## polar orthorhombic (Pca21) HfO2 with uncompensated vacancies on 1.56% of the O sites, (111) film at -2% biaxial strain, Hf32O63 cell, single domain, axis 1 the long one and 3 along the polarization as counted from fluorite
r2SCAN results
remark: not checked against measurements
effective d33 of a film clamped by its substrate, along the film normal: -2.51 pm/V

## Y-substituted InGaZnO4 (R3m, 25% of the Zn sublattice, 3.1×10²¹ cm⁻³), crystal with Ga and Zn in separate layers, periodic array of neutral dopants, at the undoped r2SCAN lattice, no spin-orbit coupling
HSE06 on r2SCAN geometries results
remark: not checked against measurements
Fermi energy measured from the bottom of the conduction band for rigid filling of the undoped host bands with as many electrons: 2.006 eV
density of states at E_F with the host bands unperturbed and E_F shifted to give the same electron concentration: 3.2e+21 per eV per cm³

## Au(111)/w-ZnO(0001)/Au(111) capacitor in short circuit, 8 cation planes thick, fcc Au strained to fit the film, abrupt single-domain model
PBEsol with a finer k-mesh on r2SCAN+rVV10 geometries results
remark: the same calculation in HSE06 missed its lab check; an electrode reconstructed; carriers spilled into the film in r2SCAN+rVV10, so barriers and fields reflect a pinned band edge, not the interface
electron Schottky barrier height with polarization pointing away from the interface: 0.25 eV
conduction-band offset from the electrode Fermi level (P toward the interface): -0.19 eV
hole Schottky barrier height with polarization pointing away from the interface: 0.47 eV
hole SBH at the interface on the head side of the polarization vector: 0.91 eV

## amorphous multicomponent oxide with In, Ga and Zn cations in a mole ratio of 2:1:1, In atom (bonded to 5 O and 1 H; to 6 O without the defect; 1.91 Å from the defect) at interstitial H (charge -1; as H on metal; nearest metals Zn at 1.7 Å, In at 1.9 Å, In at 2.6 Å, Zn at 2.7 Å and In at 3.0 Å)
HSE06 on r2SCAN geometries results
remark: such values missed their lab check, which had only other elements; a learned potential made the glass; usually not the lowest form at this charge
¹¹⁵In C_Q: -179 MHz

## wurtzite AlN (P63mc), P on N's site, charge +3, spin 1/2, about C1 symmetry, nucleus: N with 4 Al at 1.83 to 1.91 Å, 3.19 Å from the atom with the most spin, mean of 2 alike
PBEsol on HSE06 geometries results
remark: a lower, rearranged state exists
a_iso(¹⁴N): 6.21 MHz
¹⁴N anisotropic hyperfine constant b (A∥ = a + 2b): 4.04 MHz
quadrupolar coupling constant C_Q for nitrogen-14: 0.42 MHz
site spin magnetisation (Voronoi-cell integration): 0.079 electrons

## the gas-phase dissociative electron attachment e⁻ + WSF → WF + S⁻
CCSD(T)//ωB97X-D3(BJ) results
remark: not checked against measurements
thermodynamic threshold energy at 0 K: 3.67 eV

## transition state of the gas-phase oxidative addition MoCp2 + H2O → MoHCp2(OH), triplet path
ωB97X-D3(BJ) results
magnitude of ν_imag: 921 cm-1
total Hirshfeld charge of the reactant 1 fragment: 0.34 e
sum of atomic spin populations over the first reactant: 1.66

## the gas-phase dissociative electron attachment e⁻ + SiMe3(CH2tBu) → SiMe3⁻ + CH2tBu
ωB97M-V//ωB97X-D3(BJ) results
remark: not checked against measurements
thermodynamic threshold energy at 0 K: 2.94 eV